DFT results

Ba(OH)2·H2O (space group Pmc21, no. 26), (1 2 0) surface plane, H termination above half a layer of O2H2, half a layer of O2H2, O, Ba, H and H by r2SCAN+rVV10 -> E_CBM − ESS (lowest unoccupied surface state) 0.25 eV, tensile surface stress τ averaged over in-plane directions 0.6 N/m